| Formula | Space group | System | Method | Remark | Result |
|---|---|---|---|---|---|
| Sr$_2$Rh$_3$PdGe$_4$ | P-4m2 | neutral vacancy on the Rh sublattice (5-fold site), 30 atoms per supercell | r2SCAN+SOC | - | DOS within ~0.4 eV of E$_F$ 0.568 states/eV per atom |
| YSc$_2$InC | P4/mmm | - | DFT (r2SCAN) | - | DOS within ~0.4 eV of E$_F$ 0.242 states/eV per atom; polycrystalline shear modulus in the Voigt-Reuss-Hill approximation 80.19 GPa; Hill-averaged Young's modulus 188.0 GPa; stiffness matrix element C11 203.1 GPa; stiffness matrix element C12 53.88 GPa; stiffness matrix element C13 33.27 GPa |
| Ti$_3$Cu$_2$AgS$_8$ | R-3m | - | HISS+SOC | - | DOS within ~0.4 eV of E$_F$ 0.229 states/eV per atom; mixing energy relative to Ti$_3$Cu$_3$S$_8$ and Ti$_3$Ag$_3$S$_8$ in the R-3m structure 6.013 meV per atom |
| uranium nitride chloride (UNCl) | P4/nmm | La on the U site, sublattice concentration 1/8 | DFT (PBEsol) | doubtful | DOS within ~0.4 eV of E$_F$ 1.448 states/eV per atom; electron spin polarization in an energy window around E$_F$ 94.28 % |
| BaSnZnSb$_2$ | Cc | - | hybrid DFT (HSE06) | - | DOS within ~0.4 eV of E$_F$ 0.091 states/eV per atom |
| PtCuAl$_6$ | Pmmm | - | DFT (PBEsol) | - | DOS within ~0.4 eV of E$_F$ 0.358 states/eV per atom |
| OsOCl$_2$ | Immm | N on the O site, sublattice concentration 1/9 | DFT (r2SCAN) | - | DOS within ~0.4 eV of E$_F$ 0.218 states/eV per atom |
| AgCuBiO4 | Imma | - | DFT (PBEsol) | - | DOS within ~0.4 eV of E$_F$ 0.373 states/eV per atom; electron spin polarization in an energy window around E$_F$ 14.46 %; max. atomic spin moment m$_s$ 0.403 μB |
| RhPt2CuAl8 | P422 | - | BEEF-vdW | - | DOS within ~0.4 eV of E$_F$ 0.411 states/eV per atom |
| CaAgCu$_4$ | F-43m | neutral vacancy on the Cu sublattice, 24 atoms per supercell | HSE03 | - | DOS within ~0.4 eV of E$_F$ 0.312 states/eV per atom |
| TiNbZnSn | Pmmm | neutral Sn on the Zn site, 32 atoms per supercell | DFT (r2SCAN) | - | DOS within ~0.4 eV of E$_F$ 0.471 states/eV per atom |
| RhNi3Al4 | P4/mmm | - | DFT (PBEsol) | - | DOS within ~0.4 eV of E$_F$ 0.416 states/eV per atom |
| HfZr$_2$TiN$_4$ | C2/m | - | DFT (r2SCAN) | - | DOS within ~0.4 eV of E$_F$ 0.370 states/eV per atom |
| titanium trifluoride (TiF$_3$) | Pm-3m | Mn on the Ti site, sublattice concentration 1/8 | DFT (r2SCAN) | doubtful: the run may have ended in a false, metastable or unconverged electronic or spin state | DOS within ~0.4 eV of E$_F$ 0.346 states/eV per atom; electron spin polarization in an energy window around E$_F$ 99.95 % |
| SrAg$_2$RhF$_8$ | P2/m | neutral vacancy on the Ag sublattice, 36 atoms per supercell | hybrid DFT (HSE06) | - | DOS within ~0.4 eV of E$_F$ 0.122 states/eV per atom; electron spin polarization in an energy window around E$_F$ -99.10 %; total magnetization of the cell 4 μB; max. atomic spin moment m$_s$ 0.626 μB |
| alpha-tungsten carbide | - | Lu on the W site, sublattice concentration 1/18 | v2-sregTM | doubtful: the average over energy may be far from the value at the Fermi level itself, and can even change the other way | DOS within ~0.4 eV of E$_F$ 0.316 states/eV per atom |